Calculated properties

Calculations on SiHCl3 at the mono-H-terminated Si(110) surface, one H per topmost Si (coverage 0.80 × 10¹⁴ cm⁻², molecular state) with r2SCAN+rVV10 yield a shortest nonbonded Cl···H distance between adsorbate Cl and surface H of 3.08 Å, a maximum change in Si–Cl bond length upon adsorption of 0.001 Å and a maximum change in Si–H bond length upon adsorption of 0.000 Å.